DFT results

compound & symmetry & method & result \\
\hline
monoclinic Ga$_2$Cu$_2$Se$_3$S & C2, No. 5 & PET-OMAD-S (machine-learned potential) & Hill-averaged shear modulus G$_H$ 28.67 GPa; polycrystalline Young's modulus (Hill) 75.77 GPa; highest Gamma-point phonon wavenumber of the calculated cell 315.9 cm^-1; mixing energy relative to CuGaSe$_2$ and CuGaS$_2$ in the I$\bar{4}$2d structure 3.359 meV per atom; Poisson's ratio from the Hill-averaged bulk and shear moduli 0.321; polycrystalline longitudinal sound velocity 4.495 km s⁻¹ \\
tetragonal Ga$_4$BP$_5$ & I$\bar{4}$m2, No. 119 & PET-MAD-S 1.6 (machine-learned potential) & bulk modulus K 92 GPa \\